Formula  Symmetry  Case  Theory  Remark  Result  measured
WMoIrPt  Pmmm  -  DFT-r2SCAN  without LO-TO splitting  top zone-centre optical mode 189 cm⁻¹  -
NbTa₂C₂  R-3m  in the unit cell of NbV₂C₂  DFT-r2SCAN  -  minimum optical phonon frequency ω_min at the Γ point (imaginary modes negative) 132.4 cm⁻¹  -
alpha-GeTe  R3m  +5.4% [11-20]/[1-100] shear strain  AM05  -  E_strain 9.805 meV per atom; shear stress τ 2.090 GPa  -
K₂Li₂ThO₄  C2/m  -  DFT-HSE06  -  minimum optical phonon frequency ω_min at the Γ point (imaginary modes negative) 76.99 cm⁻¹  -
KRbZnSnTe₄  I222  -  PET-MAD-S 1.6 (machine-learned potential)  -  volume per atom 34.7 Å³ per atom  -
HfMo₃S₆Te₂  P3m1  -  HSE06+D3(BJ)  -  volume per atom 19.1 Å³ per atom  -
Sr₄ZnIn  P4/mmm  +1.2% strain applied along the [001] axis  DFT-r2SCAN  -  average lateral strain -0.324 %  -
La₄Hg₃Ga  R-3m  -  DFT-r2SCAN  -  volume per atom 29.0 Å³ per atom  -
TaIrPtZn  I-4m2  -  DFT-PBEsol  -  compression modulus 264 GPa  -
ZnSn  Pm-3m  -  DFT-PBEsol  -  density of states within about 0.2 eV of the Fermi energy 0.447 states/eV per atom; mean Fermi speed 13.62 10⁵ m/s; orientationally averaged unscreened plasma frequency 11.40 eV; directionally averaged resistivity–mean free path product 5.872 10⁻¹⁶ Ω m²  -
Co₂SbAsS₂  P2₁  -  DFT-PBEsol  -  calculated minimum direct band gap 0.577 eV  -
Be₃ZnSe₄  P-43m  external pressure of 12 GPa  PET-OMAD-S (machine-learned potential)  -  orientation-averaged phonon thermal conductivity at 300 K 32.91 W/(m K); orientation-averaged phonon thermal conductivity at 300 K for isotopically pure material 37.25 W/(m K)  -
CsKRb₂Ag₄Te₄  I4mm  -  DFT-PBEsol  doubtful  reciprocal of the direction-averaged inverse hole effective mass 0.332 mₑ  -
TiZr2Si2  P4/mbm  -  r2SCAN-L  -  volume per atom 17.6 Å³ per atom  -
B1 MgSe  -  -  GW (G0W0@r2SCAN)  -  calculated band gap 3.32 eV  MgSe (zinc blende, F-43m): band gap = 4.05 eV (300 K)
AuPS₂  Pm  -  RPA@r2SCAN  -  formation energy per atom -0.18 eV/atom  -